HSE06 on r²SCAN geometries gives an O atom (bonded to 2 In, 1 Ga and 1 Zn at 1.87 to 2.39 Å) in InGaZnO4 (amorphous, low density, 5.24 g/cm³) (melt-quench model no. 6, without defects) (remark: such values missed their lab check; a learned potential made the glass) a ¹⁷O C_Q of -3.83 MHz.